Computed values

formula, symmetry, functional, result
GaNi9Ca2, "Cmmm, no. 65", DFT-r2SCAN, site-resolved magnetic moment (Ca) -0.03 μB
RhGeF6, "P-1, no. 2", DFT-r2SCAN, site-resolved magnetic moment (Rh) 0.72 μB
RhCaP2O7, "Imma, no. 74", DFT-r2SCAN, site-resolved magnetic moment (Rh) 0.20 μB
Ti2Mn2O7, "C2/m, no. 12", r2SCAN+U, site-resolved magnetic moment (Mn) 3.45 μB; site-resolved magnetic moment (Ti) 0.04 μB